First-principles data

Formula  Space group  System  Functional  Result
(110)-oriented ordered YTe0.5Se0.5 surface  P4mm, #99  film thickness 11.6 Å  HSE  electronic density of states near the Fermi level (within about 0.2 eV) 0.452 states/eV per atom
MnSeTe  P3m1, #156  nanosheet, 2 ML  HSE  electronic density of states near the Fermi level (within about 0.2 eV) 0.350 states/eV per atom; degree of spin polarisation around EF 76.38 %; largest on-site spin moment 3.942 μ_B